1. Ag2GeTe3 (Cmc21): GGA-PBEsol elastic Debye temperature 165.1 K
2. BaPt₂P₄ (Immm): HSE06 hybrid DFT elastic Debye temperature 310.9 K
3. Sc₂PbHfO₆ (R3): vdW-DF3-opt1 elastic Debye temperature 417.3 K
4. ZrCoPtZn (F-43m): GGA-PBEsol elastic Debye temperature 268.8 K
5. GaAlBAs₃ (P3m1): SOGGA11 elastic Debye temperature 375.4 K
6. TaIr₅ (C2/m): GGA-PBEsol elastic Debye temperature 419.8 K
7. Ba₂CdSb₂ (Cmc2₁): GGA-PBEsol elastic Debye temperature 175.8 K
8. CaPd2AsP3 (Imm2): GGA-PBEsol elastic Debye temperature 250.3 K
9. CaLaPdZn₂ (Imm2): GGA-PBEsol elastic Debye temperature 236.1 K
10. AlBiSe₂ (C2/c): MACE-MPA-0 (machine-learned potential) elastic Debye temperature 175.0 K
11. TiAg2 (P6/mmm): EAM (force field) elastic Debye temperature 251.9 K
12. YAlCO (R3̄m): GGA-PBEsol elastic Debye temperature 682.5 K
13. RuPt₂ (P3̄m1): r2SCAN meta-GGA elastic Debye temperature 334.7 K
14. Sr₃CaH₈ (I4/mmm): HSE12s elastic Debye temperature 422.1 K
15. Hf₄TaNbC₆ (C2/m): GGA-PBEsol elastic Debye temperature 591.5 K
16. CaAu₂Al (R3̄m): GGA-PBEsol elastic Debye temperature 213.4 K
17. Na2MgSnTe4 (P2/m): GGA-PBEsol elastic Debye temperature 185.0 K
18. Lu₂Si₂O₇ (lutetium disilicate) (C2/m): PET-OMAD-S (machine-learned potential) elastic Debye temperature 445.5 K
19. Cs2MgSnTe4 (I-42m): GGA-PBEsol elastic Debye temperature 132.0 K
20. Sc₂ZrIn (P4/mmm): HSE06 hybrid DFT elastic Debye temperature 343.5 K
21. SrMg5P4 (P-3m1): GGA-PBEsol elastic Debye temperature 433.6 K
22. NaZn₂GaO₄ (I4̄2m): GGA-PBEsol elastic Debye temperature 388.2 K
23. Ti₂PtCuAl₄ (Amm2): GGA-PBEsol elastic Debye temperature 391.3 K
24. MgTaRh2 (P4/mmm): GGA-PBEsol elastic Debye temperature 301.7 K